Calculated properties

1. hydrogenated amorphous carbon (a-C:H, 36 at.% H, C₉₆H₅₄ cell), one HF molecule, guest stationary in the most stable position of one cell, its centre 2.1 Å from the nearest atom of the empty glass, nearest guest–host pair H–C at 1.97 Å: r2SCAN+rVV10 (remark: the glass is a bond-switching model) highest harmonic frequency from the guest-only partial Hessian 3320 cm^-1, guest harm. vib. freq. (2nd highest, glass fixed) 700 cm^-1, ω_harm of the guest (3rd highest mode, fixed host) 610 cm^-1, 4th highest harmonic vibrational wavenumber of the guest in the rigid glass 170 cm^-1, 5th highest harmonic vibrational wavenumber of the guest in the rigid glass 160 cm^-1, 6th highest harmonic vibrational wavenumber of the guest in the rigid glass 80 cm^-1
2. densified vitreous SiO₂, one HF molecule, guest stationary in the most stable position of one cell, its centre 2.58 Å from the nearest atom of the empty glass, nearest guest–host pair H–O at 1.66 Å: r2SCAN+rVV10 (remark: the glass is a bond-switching model) highest harmonic frequency from the guest-only partial Hessian 3500 cm^-1, guest harm. vib. freq. (2nd highest, glass fixed) 810 cm^-1, ω_harm of the guest (3rd highest mode, fixed host) 640 cm^-1, 4th highest harmonic vibrational wavenumber of the guest in the rigid glass 200 cm^-1, 5th highest harmonic vibrational wavenumber of the guest in the rigid glass 100 cm^-1, 6th highest harmonic vibrational wavenumber of the guest in the rigid glass 90 cm^-1
3. FSG (SiOF) with 7 at.% F (modeled as Si₃₆F₈O₆₈), one Kr atom, guest stationary in the most stable position of one cell, its centre 2.99 Å from the nearest atom of the empty glass, nearest guest–host pair Kr–F at 3.12 Å: r2SCAN+rVV10 (remark: the glass is a bond-switching model) highest harmonic frequency from the guest-only partial Hessian 70 cm^-1, guest harm. vib. freq. (2nd highest, glass fixed) 50 cm^-1, ω_harm of the guest (3rd highest mode, fixed host) 20 cm^-1
4. hydrogenated amorphous silicon, with 10% H (modelled as H12Si108), one HCl molecule, at one cell's lowest site, centred 2.38 Å from the nearest atom of the undisturbed glass, closest contact H to Si 2.23 Å, at rest: r2SCAN+rVV10 (remark: a learned potential made the glass; for the intact gas, which may also react with the glass) highest harmonic frequency from the guest-only partial Hessian 2000 cm^-1, guest harm. vib. freq. (2nd highest, glass fixed) 550 cm^-1, ω_harm of the guest (3rd highest mode, fixed host) 460 cm^-1, 4th highest harmonic vibrational wavenumber of the guest in the rigid glass 160 cm^-1, 5th highest harmonic vibrational wavenumber of the guest in the rigid glass 100 cm^-1, 6th highest harmonic vibrational wavenumber of the guest in the rigid glass 60 cm^-1
5. hydrogenated amorphous silicon nitride (SiN:H) with 20% H (modelled as Si44N62H26), one Kr atom, at one cell's bottleneck, in a ring of 6 Si and 6 N atoms, centred 0.92 Å from the nearest atom of the undisturbed glass, closest contact Kr to H 2.26 Å, at the transition state: r2SCAN+rVV10 (remark: the glass is a bond-switching model) highest harmonic frequency from the guest-only partial Hessian 240 cm^-1, guest harm. vib. freq. (2nd highest, glass fixed) 200 cm^-1
6. a-SiOCN (11 at.% H, Si₄₀O₄₀N₁₈C₁₀H₁₄ supercell), one CO2 molecule, guest stationary in the most stable position of one cell, its centre 2.93 Å from the nearest atom of the empty glass, nearest guest–host pair O–H at 2.40 Å: r2SCAN+rVV10 (remark: the glass is a bond-switching model; for the intact gas, which may also react with the glass) highest harmonic frequency from the guest-only partial Hessian 2400 cm^-1, guest harm. vib. freq. (2nd highest, glass fixed) 1350 cm^-1, ω_harm of the guest (3rd highest mode, fixed host) 640 cm^-1, 4th highest harmonic vibrational wavenumber of the guest in the rigid glass 630 cm^-1, 5th highest harmonic vibrational wavenumber of the guest in the rigid glass 90 cm^-1, 6th highest harmonic vibrational wavenumber of the guest in the rigid glass 70 cm^-1
7. Si₃₀C₁₀O₅₅H₃₀ supercell representing OSG (SiCOH) with 1 terminal methyl per 3 Si, one H2O molecule, guest stationary in the most stable position of one cell, its centre 2.47 Å from the nearest atom of the empty glass, nearest guest–host pair H–O at 1.90 Å: r2SCAN+rVV10 (remark: the glass is a bond-switching model) 7th highest harmonic vibrational wavenumber of the guest in the rigid glass 170 cm^-1, 8th highest harmonic vibrational wavenumber of the guest in the rigid glass 140 cm^-1, 9th highest harmonic vibrational wavenumber of the guest in the rigid glass 90 cm^-1
8. low-k organosilicate glass (SiCOH) with a 2:3 CH3:Si ratio (Si₂₇C₁₈O₄₅H₅₄ supercell), one Ne atom, saddle point at one simulation cell's bottleneck, Si13O13 ring, centered 1.42 Å from the closest atom of the pristine glass, closest contact Ne···H = 2.31 Å: r2SCAN+rVV10 (remark: the glass is a bond-switching model) highest harmonic frequency from the guest-only partial Hessian 160 cm^-1, guest harm. vib. freq. (2nd highest, glass fixed) 80 cm^-1
9. Si₄O₅N₂ (amorphous), one HCl molecule, guest stationary in the most stable position of one cell, its centre 2.72 Å from the nearest atom of the empty glass, nearest guest–host pair H–O at 2.23 Å: r2SCAN+rVV10 (remark: a learned potential made the glass; for the intact gas, which may also react with the glass) highest harmonic frequency from the guest-only partial Hessian 2800 cm^-1, guest harm. vib. freq. (2nd highest, glass fixed) 390 cm^-1, ω_harm of the guest (3rd highest mode, fixed host) 310 cm^-1, 4th highest harmonic vibrational wavenumber of the guest in the rigid glass 190 cm^-1, 5th highest harmonic vibrational wavenumber of the guest in the rigid glass 90 cm^-1, 6th highest harmonic vibrational wavenumber of the guest in the rigid glass 90 cm^-1
10. PSG with a cation fraction P/(P + Si) of 1/9 (model Si₃₂P₄O₇₄), one Kr atom, guest stationary in the most stable position of one cell, its centre 3.26 Å from the nearest atom of the empty glass, nearest guest–host pair Kr–O at 3.29 Å: r2SCAN+rVV10 (remark: the glass is a bond-switching model) highest harmonic frequency from the guest-only partial Hessian 70 cm^-1, guest harm. vib. freq. (2nd highest, glass fixed) 50 cm^-1, ω_harm of the guest (3rd highest mode, fixed host) 20 cm^-1
11. non-crystalline silicon oxycarbide containing 9 atom % C but no H (simulation cell Si₄₂C₁₀O₆₄), one Ar atom, transition-state structure in a ring of 10 Si, 1 C and 9 O atoms at the bottleneck of a single cell, with a closest contact of 2.57 Å (Ar–O), centered 2.33 Å from the nearest atom in the unperturbed amorphous network: r2SCAN+rVV10 (remark: the glass is a bond-switching model) highest harmonic frequency from the guest-only partial Hessian 270 cm^-1, guest harm. vib. freq. (2nd highest, glass fixed) 110 cm^-1
12. amorphous SiBCN with 8% H (modelled as Si28B24N54C8H10), one CH4 molecule, at one cell's bottleneck, in a ring of 7 Si, 2 B and 9 N atoms, centred 1.58 Å from the nearest atom of the undisturbed glass, closest contact H to H 1.57 Å, at the transition state: r2SCAN+rVV10 (remark: the glass is a bond-switching model; for the intact gas, which may also react with the glass) highest harmonic frequency from the guest-only partial Hessian 3200 cm^-1, guest harm. vib. freq. (2nd highest, glass fixed) 3180 cm^-1, ω_harm of the guest (3rd highest mode, fixed host) 3070 cm^-1, 4th highest harmonic vibrational wavenumber of the guest in the rigid glass 3000 cm^-1, 5th highest harmonic vibrational wavenumber of the guest in the rigid glass 1580 cm^-1, 6th highest harmonic vibrational wavenumber of the guest in the rigid glass 1520 cm^-1
13. TiO₂ (amorphous), one H2O molecule, at the saddle point of the hop through one cell's limiting aperture, a ring window of 5 Ti and 5 O atoms, centered 1.6 Å from the closest atom of the undeformed glass, nearest contact H–O 1.48 Å: r2SCAN+rVV10 (remark: a learned potential made the glass; bonds of the glass change; for the intact gas, which may also react with the glass; a lower path may be missing) highest harmonic frequency from the guest-only partial Hessian 3060 cm^-1, guest harm. vib. freq. (2nd highest, glass fixed) 3020 cm^-1, ω_harm of the guest (3rd highest mode, fixed host) 1600 cm^-1, 4th highest harmonic vibrational wavenumber of the guest in the rigid glass 940 cm^-1, 5th highest harmonic vibrational wavenumber of the guest in the rigid glass 770 cm^-1, 6th highest harmonic vibrational wavenumber of the guest in the rigid glass 710 cm^-1
14. a-SiCN:H (21 at.% H, Si₄₆N₃₂C₂₆H₂₈), one Ar atom, guest stationary in the most stable position of one cell, its centre 2.52 Å from the nearest atom of the empty glass, nearest guest–host pair Ar–H at 2.58 Å: r2SCAN+rVV10 (remark: the glass is a bond-switching model) highest harmonic frequency from the guest-only partial Hessian 110 cm^-1, guest harm. vib. freq. (2nd highest, glass fixed) 80 cm^-1, ω_harm of the guest (3rd highest mode, fixed host) 50 cm^-1
15. HfSiO₄ (amorphous), one Ne atom, transition-state structure in a ring of 3 Hf, 2 Si and 5 O atoms at the bottleneck of a single cell, with a closest contact of 2.39 Å (Ne–O), centered 2.01 Å from the nearest atom in the unperturbed amorphous network: r2SCAN+rVV10 (remark: a learned potential made the glass) highest harmonic frequency from the guest-only partial Hessian 310 cm^-1, guest harm. vib. freq. (2nd highest, glass fixed) 210 cm^-1
16. hydrogenated amorphous silicon carbonitride (SiCN:H) with 39% H (modelled as Si36N22C28H54), one H2O molecule, at one cell's lowest site, centred 2.17 Å from the nearest atom of the undisturbed glass, closest contact H to N 1.88 Å, at rest: r2SCAN+rVV10 (remark: the glass is a bond-switching model; for the intact gas, which may also react with the glass) highest harmonic frequency from the guest-only partial Hessian 3810 cm^-1, guest harm. vib. freq. (2nd highest, glass fixed) 3290 cm^-1, ω_harm of the guest (3rd highest mode, fixed host) 1600 cm^-1, 4th highest harmonic vibrational wavenumber of the guest in the rigid glass 730 cm^-1, 5th highest harmonic vibrational wavenumber of the guest in the rigid glass 520 cm^-1, 6th highest harmonic vibrational wavenumber of the guest in the rigid glass 260 cm^-1
17. Si₂₈B₆P₄O₇₅ model of BPSG with three B and two P for every 14 Si, one CH4 molecule, guest stationary in the most stable position of one cell, its centre 3.03 Å from the nearest atom of the empty glass, nearest guest–host pair H–O at 2.47 Å: r2SCAN+rVV10 (remark: the glass is a bond-switching model) 13th highest harmonic vibrational wavenumber of the guest in the rigid glass 150 cm^-1, 14th highest harmonic vibrational wavenumber of the guest in the rigid glass 120 cm^-1, 15th highest harmonic vibrational wavenumber of the guest in the rigid glass 90 cm^-1
18. Si₂₂C₂₂O₃₃H₆₆ model of organosilicate glass (SiCOH) with a methyl-to-silicon ratio of 1, one CO2 molecule, guest stationary in the most stable position of one cell, its centre 2.42 Å from the nearest atom of the empty glass, nearest guest–host pair O–H at 2.48 Å: r2SCAN+rVV10 (remark: the glass is a bond-switching model) 7th highest harmonic vibrational wavenumber of the guest in the rigid glass 80 cm^-1, 8th highest harmonic vibrational wavenumber of the guest in the rigid glass 70 cm^-1, 9th highest harmonic vibrational wavenumber of the guest in the rigid glass 60 cm^-1
19. amorphous Si₄₀C₄₄H₆₀ (SiC:H, [H] = 42 at.%), one NH3 molecule, at the transition state in the bottleneck of one cell, centered 1.47 Å from the nearest atom of the unperturbed glass, shortest contact H···H 1.69 Å: r2SCAN+rVV10 (remark: the glass is a bond-switching model; a lower path may be missing) 7th highest harmonic vibrational wavenumber of the guest in the rigid glass 470 cm^-1, 8th highest harmonic vibrational wavenumber of the guest in the rigid glass 360 cm^-1, 9th highest harmonic vibrational wavenumber of the guest in the rigid glass 320 cm^-1, 10th highest harmonic vibrational wavenumber of the guest in the rigid glass 240 cm^-1, 11th highest harmonic vibrational wavenumber of the guest in the rigid glass 220 cm^-1
20. amorphous SiO_x (x = 1.5) in a supercell of composition Si₄₄O₆₆, one H2 molecule, at the saddle point of the hop through one cell's limiting aperture, a ring window of 7 Si and 7 O atoms, centered 2.29 Å from the closest atom of the undeformed glass, nearest contact H–O 2.36 Å: r2SCAN+rVV10 (remark: the glass is a bond-switching model) highest harmonic frequency from the guest-only partial Hessian 4480 cm^-1, guest harm. vib. freq. (2nd highest, glass fixed) 670 cm^-1, ω_harm of the guest (3rd highest mode, fixed host) 420 cm^-1, 4th highest harmonic vibrational wavenumber of the guest in the rigid glass 270 cm^-1, 5th highest harmonic vibrational wavenumber of the guest in the rigid glass 200 cm^-1